HSE06-D3(BJ)//r2SCAN+rVV10 gives the reaction O-H* + B(OMe)3 → O-B(OMe)2* + MeOH (first ligand exchange) on α-cristobalite SiO2(101) with 4.9 single silanols per nm² (1.63 nm² cell) (remark: not checked against measurements) a reactant Ead (negative for exothermic adsorption) of -0.94 eV, a reaction energy from separated reactants to separated products of -0.45 eV, a ΔE_rxn from separated reactants to products still adsorbed on the surface of -0.74 eV and a desorption energy of the gas-phase product of 0.30 eV.
PBEsol ΔSCF on r2SCAN+rVV10 geometries gives a C atom (in C8H21N2Sn; bonded to 3 H and N; one of 4 alike) of the adsorbed product of the step O-H* + Sn(tBu)(NMe2)3 → O-Sn(tBu)(NMe2)2* + HNMe2 on hydroxylated (0001) surface of wurtzite ZnO with 5.6 bridging OH groups per nm² (at a coverage of 0.92/nm²) (remark: not checked against measurements; the slab has an unscreened polarization field; the product may have lower forms) a core-level C 1s binding-energy shift (relative to C bonded to 3 H and N in gaseous Sn(tBu)(NMe2)3) of -2.34 eV.
harmonic transition-state theory on r2SCAN+rVV10//rev-vdW-DF2 predicts that the reaction AlH(acac)* → AlH* + acac* on Al/Cu-terminated θ-CuAl2(101) (acac: acetylacetonate) (remark: the same calculation in rev-vdW-DF2 missed its lab check on barriers) has a log10 of the forward rate constant in s⁻¹ at 200 °C of 1.3, a log10 of the forward rate constant in s⁻¹ at 300 °C of 3.7, a log10 of the forward rate constant in s⁻¹ at 400 °C of 5.5 and a log10 of the reverse rate constant in s⁻¹ at 300 °C, per site at unit coverages of 7.9.
transition-state theory on HSE06-D3(BJ)//r2SCAN+rVV10 gives the ligand transfer F* + HCl → Cl* + HF, which hands Cl to a top Hf atom (originally bonded to 6 F) on (1̄11) facet of HfF₄ (1.78 nm² surface cell) (remark: r2SCAN+rVV10 missed its lab check on barriers; the barrier may be largely the molecule's release from another site; the products lie above the transition state) a log10 of the rate per empty site in s⁻¹ for gas-phase reactant at 1 Torr crossing the barrier at 150 °C of 2.1, a log10 of the rate per empty site in s⁻¹ for gas-phase reactant at 1 Torr crossing the barrier at 250 °C of 2.1, a log10 of the rate per empty site in s⁻¹ for gas-phase reactant at 1 Torr crossing the barrier at 350 °C of 2.1, a lg(k/s⁻¹) at 150 °C, reactant already adsorbed of 8.3, a lg(k/s⁻¹) at 250 °C, reactant already adsorbed of 9.1 and a lg(k/s⁻¹) at 350 °C, reactant already adsorbed of 9.7.
r2SCAN ΔSCF on r2SCAN+rVV10 geometries predicts that a surface Ta atom (bonded to 6 O; 3.8 Å below the adsorbate-free surface's top heavy atom) beside intact adsorbed pyridine on amorphous Ta2O5 with 4.7 OH per nm² (coverage 0.79 per nm²) (remark: its lab check passed, but had no case like this; one small patch, and a learned potential made the glass; the surface is metastable, as it has a lower form; its calibration, in a metal, may not carry over; less sure for a transition metal in a compound) has a Ta 4f7/2 core ionization energy (relative to the vacuum level of the surface with no adsorbate, calibrated using one experimental peak) of 31.06 eV.
r2SCAN+rVV10 predicts that the band of the bend of OH bonded to two Al and Ru (the lower in wavenumber of 2 such; one mode per cell) at the reacting site after the step Ru(dmbd)(CO)3 → Ru(dmbd)(CO)2* + CO (dmbd = 2,3-dimethylbutadiene) on hydroxylated alpha-Al₂O₃ (0001) carrying 15.3 × 10¹⁴ bridging OH/cm² (cell area 1.4 nm²) (remark: such values missed their lab check in r2SCAN+rVV10; the product may have lower forms) has a harmonic frequency ω of 870 cm-1.
r2SCAN+rVV10 gives the reaction Hf-O + HCl → Hf-Cl + H-O of one molecule with one Hf-O bond in a-Hf₂Si₂O₅N₂ (at one 2.22 Å bond picked as typical, with the attacked Hf bonded to 4 O and 2 N, and the leaving O to 1 Si and 2 Hf at angles of 93° and 135° to the bond, in the product) (remark: a learned potential made the glass; other bonds change too; the molecule splits at another bond first) a Bader charge on the attacked Hf atom of 2.58 e, a Bader charge on the leaving O atom of -1.48 e, a Bader charge q of the Cl from the incoming molecule of -0.67 e and a partial charge (Bader) on the transferred H of 0.65 e.
rev-vdW-DF2 gives the band of the rock of CH3 bonded to Si (mixed with the antisymmetric Si-C stretch of CH3 bonded to Si; the 3rd highest in wavenumber of 3 such; 3 modes per cell) at the reacting site after the step SiMe3(NMe2) → SiMe3* + NMe2* on O-covered Mo(110) (2×1, 0.5 ML, threefold hollows) (cell area 1.1 nm²) (remark: not checked against measurements; the product may have lower forms) an infrared band strength per cell for out-of-plane polarisation of 0.2 km/mol.
rev-vdW-DF2 predicts that monolayer GaSe-type AlSe on a polar monolayer of CuInP2Se6 (√3×√3 on 1×1 cells, rotated by 30°, the polar layer strained to fit, the polar layer's dipole towards GaSe-type AlSe, which lies on its side with the Cu) (remark: not checked against measurements) has an electrostatic potential difference (top vacuum minus bottom vacuum) of 0.318 V.
HSE06 band edges on the r2SCAN+rVV10 line-up gives the Ru/o-Hf₀.₅Zr₀.₅O₂/Ru stack in short circuit ((111)-oriented Pca2_1 film, (0001)-oriented metal) (film of 6 cation layers, cation-ordered alloy, lattice-matched hcp Ru, sharp interfaces and one domain, cubic fluorite as the P = 0 reference, first metal plane of the top electrode made of Ta, P up, toward the top interface) (remark: this method missed its lab check; the film became distorted at an interface) a Φn (P pointing away from the interface) of 2.17 eV, an electron injection barrier at the electrode to which the polarization points of 1.63 eV, a depth of the valence-band maximum below the electrode Fermi level (P away from the interface) of 3.58 eV and a Φp (P pointing toward the interface) of 4.12 eV.
r2SCAN on HSE06 geometries predicts that a Sr-for-Zr substitution (Sr_{Zr}) in monoclinic ZrO₂ (charge -1, spin 1/2, about C1 symmetry, nucleus: Zr with 7 O at 2.03 to 2.32 Å, 3.92 Å from the atom with the most spin) (remark: this charge is never the stable one; the sign means little, as η is near 1) has a CQ(⁹¹Zr) of -21.5 MHz.
optB88-vdW//rev-vdW-DF2 predicts that CH₃CHI(ad) on a Ru(0001) slab preloaded with 1.9 C5H4Et groups per nm² (surface cell area 1.59 nm²) (remark: the same calculation in rev-vdW-DF2 missed its lab check on clean surfaces; the clean surface's cell may differ in width) has a ΔΔE_ads vs. clean surface (positive = weaker binding) of 0.02 eV.
r2SCAN+rVV10 gives PH₃ adsorbed at the bare (110) facet of IrO₂ (0.83 intact molecules per nm²) (remark: the thin slab distorts; at best metastable, as a reacted form is lower in r2SCAN+rVV10) a shortest adsorbate–surface P–Ir distance of 2.25 Å and a largest-magnitude change in P-H bond length on adsorption (signed) of -0.012 Å.
rev-vdW-DF2 gives the reaction Zr(N(CH3)2)3(Cp)* + H* → Zr(N(CH3)2)2(Cp)* + HN(CH3)2* on Al-terminated D023-ZrAl3(110) (remark: the saddle is only one stage's, and another may be higher; DFT didn't follow the whole path) a transition-state Zr–N bond length for the bond being broken of 2.20 Å, a TS N···H distance (bond formation) of 1.51 Å, a magnitude of the imaginary vibrational wavenumber at the saddle point, slab kept rigid of 1302 cm-1, a net Bader charge of the adsorbate at the transition state of -0.69 e and a ZPE difference between transition state and initial state of -0.04 eV.
PBEsol at r2SCAN's lattice gives Sn on Ge's site next to interstitial F in zinc-blende SiGe in F-43m (an ordered alloy, charge +1, C1 but nearly Cs symmetry, local vibrational mode: the highest of 5 found about its light atoms, mainly a stretch of Si-F) (remark: the defect has a further local mode, which wasn't calculated) a vibrational wavenumber in the harmonic approximation using a cell with 64 sites and a single k point of 648 cm-1.
rev-vdW-DF2 gives the reaction Si2H6* → SiH3SiH2* + H* on Ni/Si-terminated NiSi(111) precovered with 1.7 CH2CHCH2 per nm² (1.16 nm² cell) (remark: this method missed its lab check on clean surfaces' barriers; it binds differently on the clean surface; the clean surface's value is doubtful) a difference in gas-referenced transition-state energy between the covered and clean surfaces (covered − clean) of 0.05 eV.
PBEsol on HSE06 geometries predicts that an As–Cd defect pair (As_{N}–Cd_{Ga}) in GaN (charge 0, spin 1/2, about Cs symmetry, nucleus: N with 3 Ga at 1.90 to 1.92 Å and 1 Cd at 2.12 Å, 3.47 Å from the atom with the most spin, mean of 3 alike) has an isotropic hyperfine parameter A_iso of ¹⁴N of 3.70 MHz, a ¹⁴N dipolar HFCC A_dip (A∥ = A_iso + 2A_dip) of 3.64 MHz, an e²Qq/h (¹⁴N) of -0.62 MHz and an integrated spin magnetization in the atom's Voronoi volume of 0.070 electrons.
harmonic transition-state theory on r2SCAN+rVV10//rev-vdW-DF2 gives the elementary step *Si₃H₈ → *SiH₃SiHSiH₃ + *H on Si-terminated C54-TiSi₂(111) in the presence of 10.3 preadsorbed CH₃ per nm² (surface cell area 1.36 nm²) (remark: the same calculation in rev-vdW-DF2 missed its lab check on clean surfaces' barriers; the layer has a lower arrangement that the search missed; the surface itself rearranges; the layer rearranges into a lower form than its reference; may include a further rebuilding of the surface; the barrier may be too low, as DFT didn't follow the whole path) a log10 of the unblocked reaction probability per gas-surface encounter at 300 °C (no blocking by the layer) of -15.4.
rev-vdW-DF2 on r2SCAN+rVV10 geometries predicts that the reaction Si-C + HCl → Si-Cl + H-C of one molecule with one Si-C bond in amorphous SiC:H dielectric whose H atomic fraction is 42% (represented by Si₄₀C₄₄H₆₀) (for cleavage of one typical Si–C bond of length 1.95 Å, Si center bound to 1 H and 3 C, departing C bound to 4 Si, angles at C of 108°, 109° and 110° to the bond) (remark: not checked against measurements; the glass is a bond-switching model) has an insertion energy of the intact molecule from the gas phase to a site beside the bond in the empty glass of 0.79 eV.
rev-vdW-DF2 gives CH₂ on Ir(111) with 1.9 hfac nm⁻² preadsorbed (1.61 nm² cell, hfac: hexafluoroacetylacetonate) (remark: this method missed its lab check on clean surfaces) an E_f (vs. CH₄(g), H₂(g)) of 0.65 eV.
HSE06 on r2SCAN geometries predicts that a Zn atom (bonded to 4 O; 3.81 Å from the defect) at interstitial H (charge -1; as H on metal; nearest metals Zn at 1.6 Å, Zn at 1.7 Å, In at 3.1 Å, In at 3.4 Å and Zn at 3.4 Å) in amorphous In-Ga-Zn oxide (In:Ga:Zn = 5:1:6) (remark: such values missed their lab check; a learned potential made the glass; usually not the lowest form at this charge; includes a lasting rearrangement of the glass) has a QCC C_Q for Zn-67 of -28.5 MHz.
rev-vdW-DF2 predicts that an ordered monolayer of the alkyne C12H5F17 (R-C≡CH → RCC* + ½ H2, R = 1H,1H,2H,2H-perfluorodecyl) on clean RuAl(110) surface (areal density 2.28 nm⁻², 2-molecule supercell) (remark: this kind of calculation missed its lab check; r2SCAN+rVV10's magnetism here may be an artefact; such tilts were far too large) has a mean tilt angle θ of the tails relative to the surface normal of 56 degrees.
r2SCAN on r2SCAN+rVV10 geometries gives an F atom (bonded to Mo; F-Mo 1.84 Å; one of 2 alike) of intact adsorbed MoF6 on hydroxylated anatase TiO₂(001) at a terminal OH coverage of 4.7 nm⁻² (at a coverage of 0.78/nm²) (remark: the real surface's full reconstruction is left out; at best metastable, as a reacted form is lower; less sure, as electrons probably drifted into a level that the hole pulls down) a Bader charge on F in the core-hole state, including the charge of the hole of 0.06 e and an increase in the adsorbate's Bader electron population with the core hole (an overestimate of the charge transfer) of 0.36.
HSE06 hybrid DFT predicts that P on Si's site next to interstitial C in 4H-SiC in P63mc (in its lowest form at each charge) (remark: the spin is unsure; it may have changed its form; not checked against measurements) has a formation energy at -2% (001) biaxial strain relative to the unstrained crystal, charge state +1, Fermi level at the valence band maximum of 421 meV.